Ca5MnSe6 in C2/m, neutral Ca vacancy (site 1 of 3), 36-atom cell, from the pure elements by r2SCAN => ΔE_f 6.09 eV
Pd2S3 in Pmmn, sheet, 2 layers by rVV10 => cleavage energy E_cl 0.33 J/m²
MnCu5Ge2 in Amm2 by SevenNet-0 (machine-learned potential) (remark: not the ground state) => bulk modulus 104 GPa
TlHgCl3 in Pnma, (010) surface, 4.3 Å film by HSE06 (remark: doubtful: it includes the strain energy of another functional's geometry) => surface energy 0.06 J/m²
GaInYN3, film, in (100) orientation,, about 11 Å thick, orientation given in the ordered crystal's axes, with antimony in place of the outermost nitrogen by AM05 => electron affinity (EA) 3.75 eV
orthorhombic In3P2As(100) slab in Pmn21, 4.2 Å thick film by HSE06 => ionization energy 5.72 eV
rhombohedral NiLaSi2 in R-3m by HSE06 (remark: doubtful: it includes the strain energy of another functional's geometry) => formation energy from the elements -0.84 eV atom⁻¹
hexagonal Fe3Ge(10-11) slab, 12.0 Å thick film by PBEsol => electronic DOS in a window of about ±0.2 eV centered on the Fermi energy 0.843 states/eV per atom, electron spin polarization in an energy window around E_F -25.28 %, largest atomic spin magnetic moment 2.453 μB
cubic Y2SrO4 in Fd-3m, Ca_Y defect, 1 out of 8 by r2SCAN+D3(BJ) => ΔE_sub 4.36 eV
monoclinic ordered CaGa1.5Al0.5(010) slab in Cm, 9.0 Å thick film by LDA (remark: doubtful: it includes the strain energy of another functional's geometry) => surface energy 1.09 J/m²
tetragonal Pd2AgScIn2 in I4mm by MACE-MPA-0 (machine-learned potential) => volume 18.8 A^3/atom
monoclinic InSc4Se6 in P21/m, Zn_In defect, 1 out of 4 by r2SCAN => unit cell dimension a 3.900 angstrom, b lattice parameter 20.44 angstrom, unit-cell parameter c 6.758 angstrom, relative change in mean atomic volume -0.206 %